Computed values

According to DFT-HSE06, the (110) face of orthorhombic Rb₂PdCl₃I (Amm2) (10.3-Å-thick slab) has an IP of 6.01 eV.
At the DFT (LDA) level, a neutral Ge vacancy in SnGeSi6 (P3m1) (32-atom cell) shows a calculated energy separation between the highest filled and lowest empty states of 0.000 eV.
According to DFT (LDA), Mg6LaCu2 (P4/mmm) (remark: doubtful: the k-mesh, or the interpolation on it, may be too coarse) has a density of states within about 0.4 eV of the Fermi energy of 0.573 states/eV per atom.
According to DFT-PBEsol, Ti4FeRh (P4/mmm) has a density of states within about 0.2 eV of the Fermi energy of 0.814 states/eV per atom.
According to DFT-r2SCAN, the (110) surface of La2AgCu (P4/mmm) (5.2 Å film) has a workfunction of 2.74 eV.
At the optB88-vdW level, tetragonal Ta₂Rh (I4/mcm) shows a density of states within about 0.2 eV of the Fermi energy of 0.746 states/eV per atom.
According to revTPSS, SrBe2N2 (I4/mcm) has a calculated VBM–CBM gap of 1.78 eV.
According to DFT-r2SCAN, a Ga-on-Al substitution in tetragonal TiTaAl₂ (P4/mmm) (1 out of 16) has a density of states within about 0.4 eV of the Fermi energy of 0.549 states/eV per atom.
According to DFT-HSE06, a (101)-oriented film of Sr₂BiF₂ (≈8-Å-thick layer with the outermost F substituted by H, indices in the ordered crystal's lattice basis) has a calculated VBM–CBM gap of 0.00 eV.
According to DFT-PBEsol, a Co-on-Ir substitution in cubic Y₄IrIn (F4̄3m) (1 out of 4) has a substitution energy of 1.57 eV.
According to DFT-HSE06, tetragonal Cd₄SeSTe₂ (I4̄) has a formation energy per atom of -0.65 eV atom⁻¹.
At the mBEEF level, the (112̄0) face of trigonal YAgSe₂ (P3̄m1) (16.1-Å-thick slab) shows an electron affinity χ of 3.71 eV.
At the r2SCAN-L level, the (100) surface of YMn4Si2 (Cmmm) (9.6 Å film) (remark: doubtful: it includes the strain energy of another functional's geometry) shows a γ_surf of 2.48 J/m^2.
According to DFT (LDA), the (010) face of orthorhombic tungsten diarsenide (Cmc2₁) (17.6-Å-thick slab) has a workfunction of 4.98 eV.
According to MS-B86bl, rhombohedral Mg₃Zn₈Al (R3m) has a density of states within about 0.4 eV of the Fermi energy of 0.291 states/eV per atom.
At the r2SCAN+D3(BJ)+SOC level, a Nb-on-Sc substitution in cubic Sc₄Rh₇Ge₆ (Im3̄m) (1 out of 8) shows a substitution energy of 1.92 eV.